r²SCAN+rVV10 gives LuMoO4 (space group C2/c) a density of 7.94 g/cm³, a decomposition energy ΔEd (compound minus competing phases) of 9 meV/atom and an atomisation energy per atom of 6.58 eV per atom.
DFT-r2SCAN predicts that PbSnTeO6 (space group P-31c) has a density of 6.86 g/cm³, a decomposition energy ΔEd (compound minus competing phases) of -13 meV/atom and an atomisation energy per atom of 4.25 eV per atom.